{"formula": "Ti12CsB6O6N6", "sg": "P-62m", "xc": "r2SCAN+rVV10", "energy relative to the most stable decomposition products [meV atom⁻¹]": 36, "N(E_F) [per eV per atom]": 0.22}
{"formula": "Sc4CsS6", "sg": "P21/m", "xc": "DFT-r2SCAN", "energy relative to the most stable decomposition products [meV atom⁻¹]": 12, "N(E_F) [per eV per atom]": 0.29}